DFT results

With PBE, we obtain for CaCu5-type ThCo5 a magnetic moment per atom of 1.04 μ_B/atom. When ThCo5 (P6/mmm) is measured, the saturation moment per atom is 0.783 μB (0 K).
Calculations on CsCuS2 in Immm with r2SCAN yield a magnetic moment per atom of 0.12 μ_B/atom.
Calculations on K4SeBr2 in R-3m with r²SCAN+rVV10 yield a magnetic moment per atom of 0.00 μ_B/atom.
With PBE, we obtain for IrBe2 intermetallic in Pnma, #62 a magnetic moment per atom of 0.00 μ_B/atom.
Calculations on NaVWO6 (sodium vanadium tungsten oxide) in Cm, #8 with PBEsol yield a magnetic moment per atom of 0.00 μ_B/atom.
With r²SCAN+rVV10, we obtain for MgPtTe2Br2 in P3m1 a magnetic moment per atom of 0.00 μ_B/atom.
With r²SCAN+rVV10, we obtain for Tl2Hg2CdTe4 (thallium mercury cadmium telluride) in C2/c, #15 a magnetic moment per atom of 0.00 μ_B/atom.
Calculations on CoTcF6 (cobalt technetium fluoride) in R-3, #148 with r²SCAN+U yield a magnetic moment per atom of 0.00 μ_B/atom.
With PBE, we obtain for KGd2CrS5 (potassium gadolinium chromium sulfide) in Cmcm, #63 a magnetic moment per atom of 0.00 μ_B/atom.
Calculations on Ti4Ta7C7F2 in P3m1, #156 with r²SCAN+rVV10 yield a magnetic moment per atom of 0.00 μ_B/atom.
With r²SCANh, we obtain for PZT 50/50 (Pb2ZrTiO6) in P4mm, #99 a magnetic moment per atom of 0.00 μ_B/atom.
Calculations on Mg2RhH5 (magnesium rhodium hydride) in P4/nmm, #129 with r²SCAN+rVV10 yield a magnetic moment per atom of 0.00 μ_B/atom.
With r2SCAN, we obtain for Li4Ga3H12(BH4) in P2, #3 a magnetic moment per atom of 0.00 μ_B/atom.
Calculations on UAuAl intermetallic in Pnma, #62 with r2SCAN yield a magnetic moment per atom of 0.00 μ_B/atom.
Calculations on K2BN2 in I4/mmm, #139 with r2SCAN yield a magnetic moment per atom of 0.00 μ_B/atom.
With HSE06, we obtain for RbMo3O8 (rubidium molybdenum oxide) in P-3m1, #164 a magnetic moment per atom of 0.00 μ_B/atom.